ωB97M-V//ωB97X-D3(BJ) predicts that the gas-phase dissociation YH2(OH)⁺ (rearranged) → YH2⁺ + OH (remark: not checked against measurements) has a dissociation energy at 0 K of 4.65 eV.

r²SCAN+rVV10 with HSE06 band edges predicts that the nitrogen interstitial (N_i) in orthorhombic GeSe (remark: a lower state may be missing; a further charge may be stable) has a highest stable charge of 1 e.

HSE06 gives a molybdenum substitutional on hafnium (Mo_Hf) in monoclinic HfO2 in #14 (charge -2, spin 1, about C1 symmetry, nucleus: Hf with 7 O at 2.03 to 2.25 Å, 3.16 Å from the atom with the most spin) (remark: hardly checked against measurements for such a metal; this charge is never the stable one; the isotropic part lacks core polarization) an isotropic ¹⁷⁷Hf hyperfine coupling a of 11.4 MHz and an axial ¹⁷⁷Hf hyperfine coupling b (A∥ = a + 2b) of 0.25 MHz.

optB88-vdW//r²SCAN+rVV10 predicts that the reaction O-H* + Hf(MeCp)2Me(OMe) → O-Hf(MeCp)2(OMe)* + CH4 (Hf(MeCp)2Me(OMe) = methoxo(methyl)bis(methylcyclopentadienyl)hafnium) on a-Al2O3 with a surface OH coverage of 7.2 per nm² (2.22 nm² cell) (remark: r2SCAN+rVV10 missed its lab check on barriers; includes a rearrangement of the surface; one patch of a glass that a learned potential made; the slab has a lower form) has an activation barrier (from the adsorbed state) of 0.65 eV.